DFT results

Q: What does PBEsol give for Sr2AgBi in Fm-3m?
A: The min. optical phonon freq. at Γ (imag. as negative) is 51.62 cm-1.

Task: estimate the r2SCAN result for a Cu-for-Pt substitution (CuPt) (next to 4 Pd and 8 Pt) in Mo-Pt-Pd compound MoPt$_6$Pd in P4/mmm, no. 123 (1/24 substitution).
Answer: substitutional energy 0.15 eV

Task: estimate the LDA result for AuAsTe (0 1 0) in Cm, no. 8 (4.0 Å thick layer).
Answer: near-Fermi-level density of states (DOS, window half-width ≈ 0.2 eV) 0.465 states/eV per atom

Q: What does PBEsol give for ordered Sr$_2$Si$_{0.5}$Ge$_{0.5}$O$_4$ in Pc, no. 7?
A: The m$_e$* is 0.42 m0.